Simulation summary

Crystal & Space group & Method & Remark & Unit-cell parameter a [angstrom] \\
\hline
Sn2HgPb2Te5 & P4mm & DFT-r2SCAN & doubtful: the k-mesh, or the interpolation on it, may be too coarse & 4.447 \\